Calculated properties

Compound & Case & Method & Remark & Activation energy from an intermediate [eV] & Energy of the activated complex with the isolated reactants taken as zero [eV] & Reverse energy barrier starting from an intermediate [eV] & Effective barrier with desorption included (largest climb from any state to a later one along the reaction path) [eV] \\
\hline
α-cristobalite SiO$_2$(101) at a hydroxyl coverage of 4.9 nm⁻² (one OH per silanol Si) & reaction O-H* + BCl3 + H2O → O-BCl2* + HCl + H2O (first ligand exchange), 1.63 nm² supercell & rev-vdW-DF2//r²SCAN+rVV10 & r2SCAN+rVV10 missed its lab check on barriers & 0.53 & -1.29 & 0.48 & 1.23 \\